First-principles data

Q: What does DFT-HSE06 give for Mg2Pt3As (R-3m)?
A: The near-Fermi-level density of states (DOS, window half-width ≈ 0.2 eV) is 0.293 states/eV per atom.

Q: What does DFT-PBEsol give for CdRhNiIn (F-43m)?
A: The near-Fermi-level density of states (DOS, window half-width ≈ 0.2 eV) is 0.607 states/eV per atom and the avg. Fermi velocity vF is 4.581 10⁵ m/s.

Q: What does DFT-r2SCAN give for SrYZn2Ga2 (P-3m1)?
A: The ab-plane electron-phonon resistivity at 300 K is 26.41 micro-ohm cm, the phonon resistivity ρph parallel to c at T = 300 K is 56.88 micro-ohm cm, the electron-phonon coupling strength λ is 0.403 and the electron MFP at 300 K is 7.755 nm.

Q: What does rVV10 give for TiS (P-6m2)?
A: The near-Fermi-level density of states (DOS, window half-width ≈ 0.2 eV) is 0.209 states/eV per atom and the avg. Fermi velocity vF is 2.090 10⁵ m/s.

Q: What does DFT-HSE06 give for Ir2CuZn (P4mm) (uniaxial strain ε = +0.75% along [100])?
A: The computed band-gap energy is 0.00 eV.

Task: estimate the PET-MAD-S 1.6 (machine-learned potential) result for In5GaP5Sb (Pmm2).
Answer: ΔHf -0.33 eV/atom

Task: estimate the r2SCAN+D4 result for BaHBrCl (Pm).
Answer: max. Γ phonon freq. (computed cell) 4350 cm^-1

Q: What does DFT-PBEsol give for CsCuC2 (P4/mmm) (at the lattice parameters of RbCuC2) (remark: doubtful)?
A: The relative permittivity εr (electronic contribution, averaged over directions) is 4.199 and the n_avg (long-wavelength limit, mean over directions) is 2.049.

Task: estimate the DFT-HSE06 result for TiRuAl2 (F-43m) (under 8 GPa pressure).
Answer: computed band-gap energy 0.99 eV

Task: estimate the PET-OMat-S (machine-learned potential) result for PtTe5 (P2/m) (+2.25% shear strain between [010] and [100]).
Answer: lowest optical-branch frequency at the BZ center (negative for an imaginary mode) 32.33 cm^-1

Task: estimate the PET-OMAD-S (machine-learned potential) result for Pb6SSe5 (C2/m).
Answer: V/N 28.0 A^3/atom

Q: What does DFT (LDA) give for niobium monoarsenide (NbAs) (P-6m2)?
A: The near-Fermi-level density of states (DOS, window half-width ≈ 0.2 eV) is 0.207 states/eV per atom, the avg. Fermi velocity vF is 3.367 10⁵ m/s, the directionally averaged bare plasma frequency is 2.056 eV, the ħω_p,ab is 1.708 eV, the intraband plasma frequency ωp (E ∥ c) is 2.616 eV and the direction-averaged ρλ is 49.27 10⁻¹⁶ Ω m².